Simulation summary

A C atom (in C6H6N; bonded to N and 2 C) of the adsorbed product of the step OH* + aniline → NHPh* + H2O on α-cristobalite SiO2(101) surface with 4.9 single silanol groups per nm² (adsorption density 0.61 nm⁻²) was studied in r²SCAN on r²SCAN+rVV10 geometries (remark: the product may have lower forms), where its Bader effective charge of carbon in the ground state equals 0.40 e, its final-state Bader charge of C, including the core-hole charge equals -0.82 e and its number of electrons gained by the adsorbate on core-hole formation from Bader analysis, which overestimates the charge transfer equals 0.11.
Within r²SCAN on r²SCAN+rVV10 geometries, a C atom (bonded to 2 H, O and C) of intact adsorbed EtOH on Ru(0001) (clean surface) (adsorption density 0.99 nm⁻²) is found to have a Bader effective charge of carbon in the ground state of 0.41 e, a final-state Bader charge of C, including the core-hole charge of -0.62 e and a number of electrons gained by the adsorbate on core-hole formation from Bader analysis, which overestimates the charge transfer of 0.42.